First-principles data

* TaNi2Al (space group Fm-3m): RPA@PBEsol (remark: doubtful: it includes the strain energy of another functional's geometry) E_form -0.42 eV per atom
* CsRbH2Te2 (space group P21/m, No. 11), SL with (m, n) = (2, 2): HSE06 hybrid DFT calculated density 3.404 g/cm^3, mean NN distance 2.240 angstrom, cell parameter a 5.147 angstrom, b-axis lattice constant 5.910 angstrom, c 15.37 angstrom, angle between the a and c axes of the conventional cell 97.05 deg
* InBAl4P2Sb4 (space group Pmm2, No. 25), SL with (m, n) = (1, 1): mTASK (remark: doubtful: the gap is so narrow that the bands may be inverted) electron effective mass m* 0.29 mₑ
* AgInSeS (space group R3m, No. 160), SL with (m, n) = (1, 1): r2SCAN meta-GGA volume per atom 21.3 Å³/atom
* ZrSnSi2O8 (space group I-4, No. 82), SL with (m, n) = (1, 1): DD-RSH-CAM strong-absorption onset (α = 10 μm⁻¹) 6.631 eV, optical reflectivity at a wavelength of 589 nm 9.224 %, real refractive index (589 nm) 1.872, extinction coefficient k at 589 nm 0.000, real refractive index (193 nm) 2.258, extinction coefficient k at 193 nm 0.088
* InBiTe2 (space group R-3m, No. 166): r2SCAN meta-GGA volume per atom 33.7 Å³/atom
* NiAl2 (space group Fm-3m, No. 225): MACE-MPA-0 (machine-learned potential) Hill shear modulus 51.58 GPa, modulus of elasticity (Hill average) 133.5 GPa, C11 171.6 GPa, C12 76.05 GPa, C44 54.30 GPa, ν (Hill average) 0.294
* InSeH (space group Pm, No. 6): rev-vdW-DF2 E_form -0.31 eV per atom